Computed values

We ran r²SCAN on rhombohedral Pd₃Te₂Se₆ (R3̄, No. 148) and found that its width of the spectral range with hyperbolic behavior is 0.00 eV, its chroma in the L*a*b* color space is 4, its lightness index L* is 71.7, its a* (redness/greenness) is 1, its b* value is 4 and its smallest principal value of ħω_p is 2.69 eV.
When cubic PtSc₂Ge (Fm3̄m, No. 225) is calculated with r²SCAN, the width of the spectral range with hyperbolic behavior is 0.00 eV, the chroma in the L*a*b* color space is 7, the lightness index L* is 67, the a* (redness/greenness) is 4, the b* value is -6 and the smallest principal value of ħω_p is 5.09 eV.
We ran r²SCAN+rVV10 on rhombohedral ordered ErTe₀.₅Se₀.₅ (R3̄m, No. 166) and found that its width of the spectral range with hyperbolic behavior is 0.89 eV, its chroma in the L*a*b* color space is 26, its lightness index L* is 73, its a* (redness/greenness) is 1, its b* value is 25 and its smallest principal value of ħω_p is 2.12 eV.
We ran r²SCAN on cubic Be₂RhMn (Fm3̄m, No. 225) and found that its width of the spectral range with hyperbolic behavior is 0.00 eV, its chroma in the L*a*b* color space is 0.0, its lightness index L* is 78, its a* (redness/greenness) is 0.00, its b* value is 0.0 and its smallest principal value of ħω_p is 6.06 eV.
We ran r²SCAN+rVV10 on Sc2N (Fd-3m) and found that its width of the spectral range with hyperbolic behavior is 0.00 eV, its chroma in the L*a*b* color space is 23, its lightness index L* is 72, its a* (redness/greenness) is -8, its b* value is 21 and its smallest principal value of ħω_p is 3.04 eV.
We ran r²SCAN on cubic Sn₂Sc₆O (Fm3̄m, No. 225) and found that its width of the spectral range with hyperbolic behavior is 0.00 eV, its chroma in the L*a*b* color space is 3, its lightness index L* is 69, its a* (redness/greenness) is 1, its b* value is -2 and its smallest principal value of ħω_p is 2.58 eV.
We ran r²SCAN on Fe8Ga (R-3) and found that its width of the spectral range with hyperbolic behavior is 0.00 eV, its chroma in the L*a*b* color space is 6, its lightness index L* is 78.6, its a* (redness/greenness) is -1, its b* value is 6 and its smallest principal value of ħω_p is 5.56 eV.
When monoclinic Bi₃AsTe₂ (C2/c, No. 15) is calculated with r²SCAN+rVV10, the width of the spectral range with hyperbolic behavior is 0.00 eV, the chroma in the L*a*b* color space is 1, the lightness index L* is 93.1, the a* (redness/greenness) is 0.00, the b* value is 0.0 and the smallest principal value of ħω_p is 4.32 eV.
We ran r²SCAN on U2Co3Ge (P63/mmc) and found that its width of the spectral range with hyperbolic behavior is 0.00 eV, its chroma in the L*a*b* color space is 3, its lightness index L* is 82, its a* (redness/greenness) is 1, its b* value is 3 and its smallest principal value of ħω_p is 2.09 eV.
We ran r²SCAN+rVV10 on rhombohedral Bi₃Au₈Ca (R3m, No. 160) and found that its width of the spectral range with hyperbolic behavior is 0.00 eV, its chroma in the L*a*b* color space is 2, its lightness index L* is 81, its a* (redness/greenness) is 1, its b* value is 1 and its smallest principal value of ħω_p is 2.46 eV.
When tetragonal Mo₄Nb₅Ti₂ (I4/mmm, No. 139) is calculated with r²SCAN, the width of the spectral range with hyperbolic behavior is 0.00 eV, the chroma in the L*a*b* color space is 2, the lightness index L* is 81, the a* (redness/greenness) is 1, the b* value is 1 and the smallest principal value of ħω_p is 4.19 eV.
When hexagonal Ti₂Zr₃Ge₃ (P6₃/mcm, No. 193) is calculated with r²SCAN+rVV10, the width of the spectral range with hyperbolic behavior is 0.00 eV, the chroma in the L*a*b* color space is 5, the lightness index L* is 78, the a* (redness/greenness) is -3, the b* value is 4 and the smallest principal value of ħω_p is 2.28 eV.
When orthorhombic PtScGe (Pnma, No. 62) is calculated with r²SCAN, the width of the spectral range with hyperbolic behavior is 0.00 eV, the chroma in the L*a*b* color space is 2.1, the lightness index L* is 71, the a* (redness/greenness) is 2, the b* value is -1 and the smallest principal value of ħω_p is 3.42 eV.
When cubic AlLa₃O (Pm3̄m, No. 221) is calculated with r²SCAN, the width of the spectral range with hyperbolic behavior is 0.00 eV, the chroma in the L*a*b* color space is 3, the lightness index L* is 82.5, the a* (redness/greenness) is 3, the b* value is 0.0 and the smallest principal value of ħω_p is 3.86 eV.
When rhombohedral VTiC₂ (R3̄m, No. 166) is calculated with r²SCAN, the width of the spectral range with hyperbolic behavior is 0.00 eV, the chroma in the L*a*b* color space is 7, the lightness index L* is 74, the a* (redness/greenness) is 0.00, the b* value is -7 and the smallest principal value of ħω_p is 4.78 eV.
When rhombohedral Pd₃Se₂ (R32, No. 155) is calculated with r²SCAN+rVV10, the width of the spectral range with hyperbolic behavior is 0.00 eV, the chroma in the L*a*b* color space is 8, the lightness index L* is 82, the a* (redness/greenness) is -3, the b* value is 7 and the smallest principal value of ħω_p is 3.46 eV.